Simulation summary

1. SnTe4Ti (space group P2/m), +1% [010] uniaxial strain: r2SCAN+D3(BJ)-ATM density of states within about 0.2 eV of the Fermi level 0.384 states/eV per atom, energy relative to the unstrained cell 0.719 meV/atom, uniaxial stress, positive in tension 0.677 GPa